At the r²SCAN level, PbZn<sub>4</sub>SiTeO<sub>10</sub> (Pnma) shows a volume of 12 Å³/atom.